Calculations on LiAuReCl6 (R3, #146) with rev-vdW-DF2 yield an enthalpy of formation of -0.84 eV/atom.
Calculations on InAlPSb (P3m1, #156) (under biaxial strain of -2.4% in the (10-10) plane, other dimensions fixed) with DFT (r2SCAN) yield an avg. NN distance rNN of 2.514 angstrom, a shortest bond length from Al to its first coordination sphere of 2.467 angstrom and a first-shell Al bond distance (max.) of 2.607 angstrom.
With PBE+U, we obtain for MnCu3Ni2O6 (P-3m1, #164) a calculated Eg sampled on the k-grid (possibly larger than the full-zone gap, set to 0 when less than 0.1 eV) of 0.00 eV.
With DFT-PBE, we obtain for Ge5C7 (P3m1, #156) (-3% equibiaxial strain in (0001)) a D(E) averaged from about 0.4 eV below to about 0.4 eV above EF of 0.140 states/eV per atom.
Calculations on PbBi2ZrO6 (Pmm2, #25) with SevenNet-0 (machine-learned potential) yield an enthalpy of formation of -1.67 eV/atom.
Calculations on antifluorite dimagnesium stannide ([001]–[110] shear strain: +4.5%) with DFT-PBE yield a lowest q = 0 optical phonon frequency ν_opt (minus sign if imaginary) of 172.3 cm⁻¹.
With rSCAN, we obtain for Hf8N5 (P-4m2, #115) (uniaxial strain ∥ [001]: +1.2%) a D(E) averaged from about 0.4 eV below to about 0.4 eV above EF of 0.414 states/eV per atom.
Calculations on Ba2SnSi2O8 (P4bm) with DFT (LDA) yield a me* of 0.44 m_e.